DFT results

| compound | symmetry | case | theory | density of states within about 0.4 eV of the Fermi energy [states/eV per atom] | near-E_F spin polarization [%] | total spin magnetic moment of the cell [μ_B] | max. atomic spin moment m_s [μ_B] |
|---|---|---|---|---|---|---|---|
| Ru2CoNi | Pmmm, #47 | substitutional Fe on the Ru site, 6.25% Fe | DFT-r2SCAN | 1.140 | -4.96 | 21.41 | 3.129 |